Computed values

silicon-I, defect pair of a substitutional boron dopant and a substitutional indium dopant, μ<sub>tot</sub>(q = -1) = 1 μB, μ<sub>tot</sub>(q = -2) = 0 μB
functional: HSE06
remark: the pair isn't bound at some charges; such values missed their lab check
structural relaxation energy of the q = -1 state from the atomic positions of the q = -2 state: 0.14 eV
dimensionless Huang–Rhys coupling constant S for the defect relaxing in charge state -1 from its charge -2 geometry: 5.9
effective phonon energy ħΩ in charge state -1, along the -1/-2 configuration coordinate: 23 meV
structural relaxation energy of the q = -2 state from the atomic positions of the q = -1 state: 0.17 eV
dimensionless Huang–Rhys coupling constant S for the defect relaxing in charge state -2 from its charge -1 geometry: 6.0
effective phonon energy ħΩ in charge state -2, along the -1/-2 configuration coordinate: 29 meV

free-standing (001) slab of monoclinic (P21/c) HfO<sub>2</sub> with 6 cation layers, 1 HF adsorbed on each surface per 26 Å² cell
functional: r2SCAN+rVV10
remark: not checked against measurements
avg. bond length (cation layer no. 1 from the surface, top/bottom avg.): 2.101 Å
avg. bond length (cation layer no. 2 from the surface, top/bottom avg.): 2.123 Å
avg. bond length (cation layer no. 3 from the surface, top/bottom avg.): 2.125 Å

Langmuir–Hinshelwood step cyclo[C(C(C)(CH<sub>3</sub>))CHCHC(C)CHCH](a) + O(a) → cyclo[C(C(C)(CH<sub>3</sub>))CHCC(C)CHCH](a) + OH(a) over Ru(10-11)
functional: harmonic transition-state theory on RPBE//rev-vdW-DF2
lg(k<sub>f</sub>/s⁻¹) at 200 °C, site-normalised, unit coverages: -3.7
lg(k<sub>f</sub>/s⁻¹) at 300 °C, site-normalised, unit coverages: -0.7
lg(k<sub>f</sub>/s⁻¹) at 400 °C, site-normalised, unit coverages: 1.3
lg(k<sub>rev</sub>/s⁻¹) at 300 °C, site-normalised, unit coverages: 5.6

low-density a-InGaZnO<sub>4</sub> (ρ = 4.75 g/cm³), O atom (of a hydroxyl; neighbours Zn at 1.91 Å (which has 3 O), Ga at 1.95 Å (4 O); H at 0.972 Å; 0.97 Å from the defect) at interstitial H (charge +1; as a hydroxyl; nearest metals Zn at 2.4 Å, Ga at 2.5 Å, Zn at 2.7 Å, Zn at 3.3 Å and Zn at 3.3 Å)
functional: HSE06 on r2SCAN geometries
remark: such values missed their lab check; a learned potential made the glass; includes a lasting rearrangement of the glass
electric quadrupole coupling constant C_Q of the O-17 nucleus: 7.02 MHz
EFG asymmetry parameter η: 0.76

HfO<sub>2</sub> with the monoclinic P21/c structure, Yb acceptors on 12.5% of the cation sublattice, O-site vacancies (3.12%) providing charge compensation, relaxed lattice parameters and positions (zero stress), one Hf<sub>28</sub>Yb<sub>4</sub>O<sub>62</sub> SQS, no configurational averaging
functional: r2SCAN+rVV10
ECN of Yb: 6.5
d<sub>mean</sub>(Yb), bond length: 2.229 Å
ECN of Hf: 6.5
d<sub>mean</sub>(Hf), bond length: 2.119 Å
ECN of O: 3.4
d<sub>mean</sub>(O), bond length: 2.130 Å

α-quartz SiO2 (space group P3221), As on Si's site next to C on O's site, charge 0, spin 1/2, about C1 symmetry, nucleus: C with 1 O at 1.35 Å, 1 Si at 1.85 Å and 1 As at 1.89 Å, part of the defect and with the most spin
functional: DD-PBE0 on HSE06 geometries
isotropic ¹³C hyperfine coupling constant: 101 MHz
dipolar ¹³C hyperfine coupling constant T (A∥ = a<sub>iso</sub> + 2T): 68.7 MHz
spin-up minus spin-down electron count in the atom's Voronoi cell: 0.749 electrons

bare (111)-oriented copper surface, Ge atom (bonded to 3 H, and to 3 Cu of the surface; one of 2 alike) of intact adsorbed Ge2H6, surface coverage 1.14 nm⁻²
functional: PBEsol ΔSCF on r2SCAN+rVV10 geometries
remark: not checked against measurements; partly dissociated, with a bond stretched by over 18%; a 3p hole stands in for the 3d one; at best metastable, as a reacted form is lower
Ge 3d5/2 CLS (reference: Ge bonded to 3 H and Ge in Ge<sub>2</sub>H<sub>6</sub> gas, adsorbate-free surface WF added): -1.99 eV

the product complex of the gas-phase ligand exchange Nb(CH3)3Cl2 + AlCl3 → Nb(CH3)2Cl3 + Al(CH3)Cl2, singlet
functional: ωB97M-V//ωB97X-D3(BJ)
remark: not checked against measurements
enthalpy minus the summed enthalpies of the isolated reactants, all at 298 K: -63.3 kJ mol⁻¹

cubic gallium arsenide (space group F-43m), (111) ISF, ε<sub>zz</sub> = −3% (z ∥ plane normal), enthalpy at the corresponding fixed σ<sub>zz</sub>
functional: PBEsol on r2SCAN geometries
electron potential energy discontinuity at the fault, positive if higher on the cation-face side: -0.002 eV

Pca2_1 HfO<sub>2</sub>(111) ferroelectric capacitor with Si-terminated NiSi<sub>2</sub>(111) electrodes under short-circuit boundary conditions, single-domain film of 6 cation layers, abrupt interfaces, fluorite NiSi<sub>2</sub> coherently strained to the film, cubic fluorite as the polarization reference
functional: PBEsol with a finer k-mesh on r2SCAN+rVV10 geometries
remark: the same calculation in HSE06 missed its lab check; the electrode is strained by up to 6.5%
electron barrier height for polarization directed away from the interface: 1.04 eV
φ<sub>Bn</sub> at the interface where P points from the film into the electrode: 1.44 eV
hole barrier height for polarization directed away from the interface: 3.36 eV
p-type Schottky barrier with polarisation pointing towards the interface: 2.96 eV

Cu<sub>2</sub>O(100) with a bridging OH density of 5.6 nm⁻², as a model of the native oxide on Cu, dichlorobis(cyclopentadienyl)hafnium adsorbed, 1.43 nm² supercell
functional: r2SCAN+rVV10
d(Hf_ads–O_surf), shortest: 2.24 Å
d(Cl_ads–H_surf), shortest: 2.28 Å
relative lengthening of the molecule's most elongated Hf-Cl bond upon adsorption: 10 %
Bader charge of the adsorbate: 0.00 e

cubic ruthenium monosilicide (space group Pm-3m), random distribution of ruthenium vacancies, Ru-site fraction 12%, overall site fraction 6.1/100
functional: PBEsol
mass density: 8.02 g/cc
ΔV/V<sub>0</sub> vs. the defect-free crystal with equal site count (uncertainty ≥ 0.5 percentage points): -2.3 %

β-Ga2O3 (space group C2/m), interstitial Ni, in the lowest form on its migration path
functional: HSE06
remark: a rival form or path lies close; not checked against measurements
relaxation volume in charge state +1 with the Fermi level at the valence band maximum: 10.8 Å³
defect relaxation volume in charge state +1 at E<sub>F</sub> = E<sub>CBM</sub>: 18.2 Å³

otherwise hydrogen-covered silicon (001)-(2×1) surface, reaction Ge2H6(g) → GeH3* + GeH3* (dissociative adsorption; GeH3 goes to the Ge atom and GeH3 to the Si atom) at neighbouring atoms of two dimers in one row (bare Si and bare Ge), 2.36 nm² surface cell
functional: transition-state theory on r2SCAN+rVV10
remark: this method missed its lab check on barriers
log rate (base 10, s⁻¹ per free site) with the gas at 1 Torr as the initial state, at 400 °C: 0.7
log rate (base 10, s⁻¹ per free site) with the gas at 1 Torr as the initial state, at 600 °C: 0.9
log rate (base 10, s⁻¹ per free site) with the gas at 1 Torr as the initial state, at 800 °C: 1.1
log rate (base 10, s⁻¹ per free site) with the gas at 1 Torr as the initial state, at 1000 °C: 1.2
log10 of the rate constant in s⁻¹ from the adsorbed state at 400 °C: 8.0
log10 of the rate constant in s⁻¹ from the adsorbed state at 600 °C: 9.0

*C<sub>2</sub>H<sub>4</sub> + *O → *CH<sub>2</sub>CH + *OH on Mo(110)
functional: rev-vdW-DF2
carbon-hydrogen distance in the activated complex (bond being broken): 1.61 Å
d(H–O) at the transition state for the incipient bond: 1.26 Å
absolute value of the transition-state imaginary frequency, frozen slab: 1525 cm⁻¹
net Bader charge of the adsorbate at the transition state: -1.71 e
ZPE correction to the forward barrier: -0.14 eV

amorphous Al<sub>2</sub>O<sub>3</sub> with 7.2 OH/nm², reaction O-H* + acetone → O-(acetone·H)*, 1.11 nm² supercell
functional: r2SCAN+rVV10
remark: one patch of a glass that a learned potential made; the slab has a lower form
H–O separation at the saddle point for the bond that forms: 1.14 Å
C–O separation at the saddle point for the bond that forms: 1.75 Å
d<sub>TS</sub>(O–H) of the bond cleaved in the reaction: 1.29 Å
lower bound on the magnitude of the imaginary vibrational frequency at the transition state: 409 cm⁻¹

W (110), bare, reaction Hf(MeCp)2Me(OMe) → C14H19HfO* + H* (by C-H scission; Hf(MeCp)2Me(OMe) = methoxo(methyl)bis(methylcyclopentadienyl)hafnium) at a full inhibitor layer of ethanol (bound by EtOH → C2H5O* + ½ H2; 6.7 per nm²), 1.48 nm² supercell
functional: r2SCAN+rVV10
remark: an unconfirmed saddle; its electronic state is in doubt; the inhibitors move aside, over an unknown barrier
QTAIM charge of the reacting C atom at the transition state: 0.56 e
QTAIM charge of the reacting H atom at the transition state: -0.32 e

formation of CH<sub>2</sub>* and NH* from CH<sub>2</sub>NH* on (10-11)-oriented hexagonal MoSi<sub>2</sub> with a terminating Si layer
functional: RPBE//rev-vdW-DF2
remark: not checked against measurements
reaction energy relative to isolated adsorbed species, without coadsorbate interactions: -0.61 eV